Task: estimate the r²SCAN+D3(BJ) result for orthorhombic TaMo₂ReSe₈ (tantalum molybdenum rhenium selenide) (Pmm2, no. 25).
Answer: lattice parameter along the a axis 3.363 Å, lattice constant b 12.66 Å, c lattice constant 5.784 Å, crystal density 8.029 g/cm³, mean NN distance 2.525 Å and average distance from Mo to its 6 nearest neighbors 2.537 Å

Task: estimate the r2SCAN result for AuInO2 (R-3m).
Answer: lattice parameter along the a axis 3.325 Å and c lattice constant 18.58 Å